Calculated properties

We ran LAK on r2SCAN geometries on an O atom (bonded to 2 Ga and 1 Zn; 2.87 Å from the defect) at an O vacancy holding one H (charge -1; as H on metal; the missing O was bonded to 1 Ga and 3 Zn; nearest metals Ga at 1.8 Å, Zn at 2.1 Å, Zn at 2.2 Å, Zn at 2.8 Å and Zn at 3.2 Å) in amorphous Ga-Zn oxide (Ga:Zn = 1:2) (remark: such values missed their lab check; a learned potential made the glass; metals trap two of the electrons, and in HSE06 such forms are almost never as stable as charge +1) and found that its ¹⁷O C_Q is -3.96 MHz. When the band of the bend of CH bonded to two C and Ru (the 5th highest in wavenumber of 6 such; one mode per cell) at the reacting site before the step C5H5* → C5H4* + H* (earlier: Cp is adsorbed alone) on bare Ru(0001) surface (1.0 nm² supercell) is calculated with DFT-PBEsol (remark: not checked against measurements), the out-of-plane IR intensity per cell is 0.0 km/mol. We ran ωB97M-V//r2SCAN+rVV10 on Si2H6 adsorbed on bare monoclinic HfO2(001) (coverage 0.95 per nm², intact) (remark: not checked against measurements; the surface is metastable, as it has a lower form; at best metastable, as a reacted form is lower in r2SCAN+rVV10; a bond of the surface opens) and found that its Ead (negative values indicate attraction to the surface) is -1.62 eV. When In on Si's site with added H near the interface of pseudomorphic Si0.75Ge0.25 on Si(001) (at a depth of 3.4 Å in the Si₀.₇₅Ge₀.₂₅ from interface 1) is calculated with DFT-r2SCAN (remark: one site in one model; one charge is only metastable; the passivant doesn't stay bonded at the defect; the same calculation in HSE06 missed its lab check), the trap energy ET − EV for the 0/-2 transition, with respect to the Si₀.₇₅Ge₀.₂₅ valence band is 0.94 eV.